Computed values

With r2SCAN molecular dynamics, we obtain for the recoil ejection of TiCl from the surface of pristine TiN(100) after an uptake of 1.4 Cl atoms nm⁻² (T = 0 K, supercell area 0.71 nm², one trajectory following a 8.739 eV outward normal recoil of the whole TiCl species, with its Ti atom 2.35 Å deeper than the topmost atom and 5 Ti–N bonds to the surface) a greatest atomic displacement in the substrate at the instant the recoiling TiCl escapes of 0.11 Å.

With r2SCAN molecular dynamics, we obtain for the recoil ejection of SiCl2 from the surface of reconstructed amorphous SiO2 surface with free OH, with 4.1 HCl/nm² added (T = 0 K, supercell area 1.45 nm², one trajectory following a 32.21 eV outward normal recoil of the whole SiCl2 species, with its Si atom 1.29 Å deeper than the topmost atom and 2 Si–O bonds to the surface) (remark: a learned potential made the glass) a greatest atomic displacement in the substrate at the instant the recoiling SiCl2 escapes of 1.25 Å.